{"formula": "Mo_2 cluster on a 1T-HfS₂ monolayer", "case": "most stable structure located, not reacted with the substrate", "xc": "rev-vdW-DF2", "remark": "the same calculation in r2SCAN+rVV10 missed its lab check; rests on an intact structure that is metastable against reacting with the surface", "E_b = [n E_adatom/slab − E_cluster/slab − (n − 1) E_slab]/n [eV]": -0.30, "energy cost of splitting off one atom as an isolated adatom [eV]": -0.60, "E_form per atom (vs. bulk metal) [eV]": 2.98, "mean adsorption energy per atom relative to free atoms (positive = exothermic) [eV]": 3.78}
{"formula": "bare Si(100) in the p(2×2) buckled-dimer reconstruction", "case": "S atom (bonded to 2 O) of intact adsorbed SO2, coverage = 0.85/nm2", "xc": "HSE06 ΔSCF on r2SCAN+rVV10 geometries", "remark": "its lab check passed, but had no case like this; less sure, as electrons probably drifted into a level that the hole pulls down", "S 2p3/2 core-level binding energy (CLBE, from the surface's pre-adsorption vacuum level, aligned to one measured peak) [eV]": 169.61}
{"formula": "one Ni atom on free-standing monolayer 1H-MoTe2 with O in place of one Te of the upper face", "xc": "rev-vdW-DF2 on r2SCAN+rVV10 geometries", "remark": "not checked against measurements", "out-of-plane diffusion barrier across the sheet from the top side, from the landing site [eV]": 0.53, "permeation barrier through the sheet from the lower side, relative to the adsorption site where the atom lands [eV]": 0.78}
{"formula": "isolated neutral Pb–Bi diatomic system", "case": "lowest potential curve found, separated-atom asymptote set to zero", "xc": "scalar-relativistic LDA", "remark": "not checked against measurements", "V(r = 0.45 Å) [eV]": 8661.7, "V(r = 0.5 Å) [eV]": 6095.4, "V(r = 0.6 Å) [eV]": 3286.7, "V(r = 0.7 Å) [eV]": 1904.1, "V(r = 0.8 Å) [eV]": 1144.8, "V(r = 0.9 Å) [eV]": 710.5}
{"formula": "the aqueous cleavage of the Si-Si bond of SiH3-SiH3 (a cluster model of silicon) by HO2⁻ (keeping its O-O bond)", "case": "3 further explicit waters, etchant at 1 mol/L, associative path", "xc": "PBE0-D3(BJ)/SMD//B3LYP-D4", "remark": "this method missed its lab check", "complexation free energy at 25 °C (reactant complex minus separated reactants) [kJ/mol]": 28.5, "free energy of the Si–O bond-forming transition state TS1 relative to the isolated reactants at 25 °C [kJ/mol]": 30.9, "G_rel of the 1st intermediate (adduct, T = 25 °C, referenced to separated reactants) [kJ/mol]": 23.5, "ΔG of the second intermediate vs. separated reactants (bond broken, new group bound to the center, 25 °C) [kJ/mol]": 51.8, "ΔG(separated reactants → TS3) at 25 °C with 2 H transfers in TS3 [kJ/mol]": 63.6, "Gibbs free energy of the product complex relative to the separated reactants at 25 °C [kJ/mol]": -44.9}
{"formula": "amorphous Ga₂O₃", "case": "Ga atom (neighbours O at 1.84, 1.86 and 1.89 Å; H at 1.81 Å; nearest metal Ga at 2.73 Å; 1.75 Å from the defect) at an O vacancy holding one H (charge 0; as H on metal; the missing O was bonded to 3 Ga; nearest metals Ga at 1.7 Å, Ga at 1.8 Å, Ga at 1.9 Å, Ga at 3.3 Å and Ga at 3.3 Å)", "xc": "r²SCAN", "remark": "not checked against measurements; a learned potential made the glass; this method's Ga and In couplings were 30 to 70% too small in two measured radicals; the isotropic part lacks core polarization; this form is never the stable one in HSE06", "⁶⁹Ga isotropic hyperfine coupling constant [MHz]": 329, "⁶⁹Ga hyperfine tensor principal component with the smallest absolute value [MHz]": 306, "gallium-69 principal hyperfine parameter A of intermediate magnitude [MHz]": 308, "principal ⁶⁹Ga HFCC (largest in magnitude) [MHz]": 373}
{"formula": "an isolated pair of neutral Y and Te atoms", "case": "lowest electronic state found, relative to the separate atoms", "xc": "scalar-relativistic PBE0", "remark": "not checked against measurements", "V(r = 0.8 Å) [eV]": 606.7, "V(r = 0.9 Å) [eV]": 381.7, "V(r = 1 Å) [eV]": 251.1, "V(r = 1.1 Å) [eV]": 170.2, "V(r = 1.2 Å) [eV]": 116.6, "V(r = 1.3 Å) [eV]": 79.90}
{"formula": "rhombohedral MoS₂", "case": "substitutional Cl on the S site, lattice site of multiplicity 3 and Wyckoff letter a, bonded to 3 Mo, bond lengths averaging 2.40 Å", "xc": "r2SCAN+rVV10", "Bader charge on Cl for defect charge state q = +1 [e]": -0.50, "Bader charge on Cl for defect charge state q = 0 [e]": -0.54}